Computed values

At the r2SCAN on r2SCAN+rVV10 geometries level, a surface Al atom (bonded to 3 O, and to N of the adsorbate; 0.3 Å above the adsorbate-free surface's top heavy atom) beside reacted SiH3(NEt2) (split into C4H12NSi (on Al and O) and H (on Al)) on pristine (0001) facet of α-phase Al₂O₃ (adsorption density 0.73 nm⁻²) (remark: other products may be lower) shows a ground-state Bader charge of Al of 2.46 e and a Bader charge of Al with the core hole (hole charge included) of 2.93 e.
According to r2SCAN on r2SCAN+rVV10 geometries, a surface Al atom (bonded to 3 N, and to O of the adsorbate; 0.1 Å above the adsorbate-free surface's top heavy atom) beside intact adsorbed CO2 on clean AlN(101̄0) slab (adsorption density 1.08 nm⁻²) has a ground-state Bader charge of Al of 2.41 e and a Bader charge of Al with the core hole (hole charge included) of 2.67 e.